Calculated properties

- cubic cobalt disilicide (CoSi$_{2}$) [No. 225], stoichiometric compound: r2SCAN + transition-state theory with r2SCAN vibrations (remark: this method missed its lab check on diffusion in compounds; a lower path may exist) Arrhenius activation energy at 300 °C of the net-transport (not tracer) diffusivity of Co 3.31 eV, activation volume of the net-transport (not tracer) diffusivity of Co 0.33 atomic volumes
- cubic cobalt monosilicide (CoSi) [No. 198], stoichiometric compound: RPBE + transition-state theory with r2SCAN vibrations (remark: the same calculation in r2SCAN missed its lab check on diffusion in compounds; a lower path may exist) Arrhenius activation energy at 300 °C of the net-transport (not tracer) diffusivity of Co 3.57 eV, log10 of the net-transport (not tracer) diffusivity of Co in cm²/s at 100 °C -48.9, log10 of the net-transport (not tracer) diffusivity of Co in cm²/s at 300 °C -32.2, log10 of the net-transport (not tracer) diffusivity of Co in cm²/s at 400 °C -27.5